{"compound": "Y2Pt4Ge3Si", "space_group": "P-4m2, #115", "system": "neutral interstitial H, relative to the pure elements, supercell of 30 atoms", "method": "DFT (PBEsol)", "formation energy [eV]": 0.16}
{"compound": "YScAgIn", "space_group": "F-43m, #216", "system": "neutral Ag vacancy, relative to the pure elements, supercell of 32 atoms", "method": "hybrid DFT (HSE06)", "remark": "doubtful: it includes the strain energy of another functional's geometry", "formation energy [eV]": 1.23}
{"compound": "Ba4SrIn6", "space_group": "P-6m2, #187", "system": "neutral In vacancy (5-fold site), relative to the pure elements, supercell of 33 atoms", "method": "DFT (PBEsol)", "formation energy [eV]": 1.04}
{"compound": "Nb2Cr", "space_group": "I4/mmm", "system": "neutral O interstitial, 27-atom cell, Nb-rich", "method": "hybrid DFT (HSE06)", "remark": "doubtful: it includes the strain energy of another functional's geometry", "formation energy [eV]": -2.17}
{"compound": "AuSn3", "space_group": "C2", "system": "neutral Sn vacancy (14-fold site), 32-atom cell, Sn-rich", "method": "DFT (PBEsol)", "remark": "doubtful", "formation energy [eV]": 0.56}
{"compound": "VCuGa2", "space_group": "P4/mmm, #123", "system": "neutral interstitial C, relative to the pure elements, supercell of 32 atoms", "method": "PET-MAD-S 1.6 (machine-learned potential)", "formation energy [eV]": 1.38}
{"compound": "CuBiHfS4", "space_group": "Imma", "system": "neutral S interstitial, 28-atom cell, from the pure elements", "method": "PET-OMat-S (machine-learned potential)", "formation energy [eV]": 1.30}
{"compound": "TiNi3Si4", "space_group": "Pm", "system": "neutral Ti interstitial, 32-atom cell, from the pure elements", "method": "hybrid DFT (HSE06)", "remark": "doubtful: it includes the strain energy of another functional's geometry", "formation energy [eV]": -0.73}
{"compound": "Sr2MgAu3Al4", "space_group": "P-4m2, #115", "system": "neutral Mg-on-Au antisite (4-fold site), relative to the pure elements, supercell of 30 atoms", "method": "r2SCAN+D3(BJ)-ATM", "formation energy [eV]": 1.24}
{"compound": "Al3PAs2", "space_group": "I-4m2", "system": "neutral H interstitial, 30-atom cell, from the pure elements", "method": "r2SCAN+D3(BJ)", "remark": "doubtful: the run may have ended in a false, metastable or unconverged electronic or spin state", "formation energy [eV]": 2.21}
{"compound": "Ga3Al5As7Sb", "space_group": "Cm, #8", "system": "neutral Al-on-As antisite (site 6 of 7), relative to the pure elements, supercell of 32 atoms", "method": "DFT (LDA)", "remark": "doubtful: it includes the strain energy of another functional's geometry", "formation energy [eV]": 3.42}
{"compound": "Ag2MoBr6", "system": "neutral Mo-on-Ag antisite in a sheet, 36-atom cell, from the pure elements", "method": "DFT (PBEsol)", "formation energy [eV]": -0.15}
{"compound": "Cd2Hg3ZnS6", "space_group": "P3m1, #156", "system": "neutral Cd-on-Zn antisite, relative to the pure elements, supercell of 48 atoms", "method": "r2SCAN+D4", "formation energy [eV]": 0.04}
{"compound": "Mg2RuFeO6", "space_group": "R3", "system": "neutral Ru-on-Fe antisite, 40-atom cell, from the pure elements", "method": "DFT (r2SCAN)", "remark": "doubtful: the cells may be in different spin or electronic states, so their differences needn't come from the stated change", "formation energy [eV]": 0.71}
{"compound": "Cd6ZnS4Se3", "space_group": "R3m, #160", "system": "neutral Cd vacancy (site 4 of 6), relative to the pure elements, supercell of 42 atoms", "method": "r2SCAN+D4", "remark": "doubtful: it includes the strain energy of another functional's geometry", "formation energy [eV]": 4.52}
{"compound": "Pt4CuSe8", "space_group": "R-3m, #166", "system": "neutral Cu-on-Se antisite (3-fold site), relative to the pure elements, supercell of 26 atoms", "method": "DFT (r2SCAN)", "formation energy [eV]": 2.30}